First-principles data

HSEsol predicts that the (010) surface of wolframite-type ScTaO4 (space group P2/c) (11.4 Å film) has a calculated band gap of 5.58 eV.